DFT-PBEsol gives a sheet of HfZrSe6 (+3% biaxial strain in its plane) a calculated band gap of 0.56 eV. DFT-PBE predicts that SbNbS4 (P-6m2, hexagonal) has a DOS within ~0.2 eV of EF of 0.681 states/eV per atom. DFT-PBEsol predicts that Li2NbPO6 (R3, rhombohedral) has a lowest ω_opt(Γ) (< 0 if imaginary) of 192.8 cm^-1. DFT-r2SCAN gives Ga2PI (P3m1, trigonal) (remark: doubtful: it includes the strain energy of another functional's geometry) a heat of formation of -0.18 eV/atom. DFT-PBE predicts that TaVSe5 (I4mm) (remark: doubtful) has an average volume per atom of 38.3 Å3/atom. DFT-PBEsol predicts that Ta10Ge3Si3 (Fmm2, orthorhombic) has a DOS within ~0.4 eV of EF of 0.376 states/eV per atom. DFT-PBEsol predicts that MnZrO3 (R-3, rhombohedral) (-0.8% uniaxial strain along [1-100]) has a largest local spin magnetic moment μ_spin of 4.376 μ_B, a strain energy Es of 0.422 meV per atom and a stress along the uniaxial loading direction (positive for tension) of -1.283 GPa. HSE06@PBE predicts that Cd2SeTe (C222, orthorhombic) (C222 order) has a calculated band gap of 1.22 eV. DFT-PBEsol predicts that SnCO4 (P321) (remark: without LO-TO splitting) has a highest optical phonon frequency at Γ of 1294 cm^-1. DFT-r2SCAN predicts that Zr3TiPt4Si4 (Pm) has a minimum first-shell distance around Pt of 2.424 Å and a longest Pt–neighbour distance in the first coordination sphere of 3.061 Å. PET-OMat-S (machine-learned potential) gives LuYCo4 (F-43m) (+2% uniaxial strain along [110], other dimensions held) a strain energy Es of 2.530 meV per atom and a stress along the uniaxial loading direction (positive for tension) of 2.701 GPa. PW91 predicts that Sc2Al (P63/mmc) has a calculated band gap of 0.00 eV.